1. Li3As4O12 in P-1: r2SCAN+rVV10 bulk modulus 103 GPa
2. thiospinel Ti2CuS4: r²SCAN bulk modulus 100 GPa
3. YAl(BO3)2 in Ibam: r²SCAN bulk modulus 131 GPa
4. TaNiAs2 in Pnma: r²SCAN bulk modulus 167 GPa
5. orthorhombic SiP2 in Pnma: r²SCAN bulk modulus 24 GPa [experiment: SiP2 (phase not stated): bulk modulus 128.4 GPa (298 K)]
6. cubic W3AlScO12 in P2_13: r²SCAN bulk modulus 60 GPa
7. tetragonal Cd4Pd in I4/m: r2SCAN+rVV10 bulk modulus 92 GPa
8. tetragonal In2Hf7Y2Ca3Te5 in I4/mmm: GGA-PBEsol bulk modulus 69 GPa
9. orthorhombic Ni20CsN4 in Cmmm: r²SCAN bulk modulus 67 GPa
10. Dy2Pt2O7 in Fd-3m: r²SCAN bulk modulus 217 GPa
11. Cu2GaS3 in Cc: r²SCAN bulk modulus 86 GPa
12. trigonal CsGaS2O8 in P-3: r2SCAN+rVV10 bulk modulus 37 GPa
13. orthorhombic HgSiS3 in Pnma: r²SCAN bulk modulus 17 GPa
14. orthorhombic NiFe3 in Cmmm: r²SCAN bulk modulus 182 GPa
15. tetragonal Nb3Sc2Ba5Te5 in I4/mmm: GGA-PBEsol bulk modulus 39 GPa
16. CaZr20Nb6N27 in C2/m: r²SCAN bulk modulus 266 GPa
17. KZr4O3 in R-3m: r²SCAN bulk modulus 132 GPa
18. L12 Au3Cu: r²SCAN bulk modulus 154 GPa
19. orthorhombic HfRb2GeO5 in Cmcm: r²SCAN bulk modulus 117 GPa
20. hexagonal ThC in P6_3/mmc: r²SCAN bulk modulus 134 GPa [experiment: ThC (Fm-3m): bulk modulus 125 GPa]
21. Fe5Ni6Ga in P-3m1: r²SCAN bulk modulus 186 GPa
22. Zn2Al3Sb3Te2 in C2: r2SCAN+rVV10 bulk modulus 53 GPa
23. monoclinic Ti4Hf2N5 in C2/m: r²SCAN bulk modulus 236 GPa
24. K3ScV2O8 in P-3m1: r²SCAN bulk modulus 56 GPa